Calculated properties

delafossite CuGaO2 (R-3m) / r2SCAN meta-GGA / cell length a 2.966 Å / length of lattice vector c 17.15 Å / ρ_calc 6.302 g/cm^3 / average nearest-neighbor distance 1.884 Å / minimum interatomic distance 1.850 Å [lab value: a = 2.98, c = 17.1 Å (delafossite), density = 6.034 g/cm³ (X-ray)]